DFT results

rhombohedral KAlSbH (R3m) (+2% biaxial strain in the (0001) plane) was studied in r2SCAN, where its min. optical phonon freq. at Γ (imag. as negative) equals 81.18 cm⁻¹, its average high-frequency dielectric constant equals 6.179, its mean long-wavelength refractive index equals 2.486 and its birefringence Δn (ne − no) equals -0.676.